Simulation summary

When substitutional defect Ge_Ga in an unsupported GaS sheet one monolayer thick is calculated with HSE06 (remark: a lower bound, as the guest's own compounds aren't counted; not checked against measurements), the E_f (q = 0, Ga-rich, μ_Ge = μ(diamond-structure Ge)) is 2.26 eV and the E_f (q = 0, S-rich, μ_Ge = μ(diamond-structure Ge)) is 0.71 eV. We ran HSE06 on free-standing 2H-WS2 monolayer with Mo at the W site (remark: a lower bound, as the guest's own compounds aren't counted; not checked against measurements) and found that its E_f (q = 0, W-rich, μ_Mo = μ(bcc Mo)) is -0.20 eV and its E_f (q = 0, S-rich, μ_Mo = μ(bcc Mo)) is -2.95 eV.